Task: estimate the TASK result for an O vacancy near the interface of orthorhombic Hf0.5Zr0.5O2(100) on amorphous SiO2 (1.9 Å into the amorphous SiO2 from interface 1, at a site bonded to 2 Si) (remark: one site in one model; the defect moves or rebonds away from this site; a nearby site is lower; a lower state of another sort isn't counted; not converged with the cell's size; the same calculation in HSE06 missed its lab check).
Answer: CTL (+2/0) relative to the o-Hf₀.₅Zr₀.₅O₂ VBM 2.00 eV